compound & symmetry & functional & remark & energy of mixing ΔE$_{mix}$ (reference states: LaN and LaP, both in space group Fm$\bar{3}$m) [meV per atom] \\
\hline
La4P3N & Pm-3m & PBE & doubtful: the cell and its end members may not have kept one structure & 177.5 \\
La$_{2}$PN & P4/mmm & PBE & - & 268.7 \\